Calculated properties

Task: estimate the r2SCAN+rVV10 result for La3PS2 [Immm, no. 71].
Answer: V/N 26.1 Å^3/atom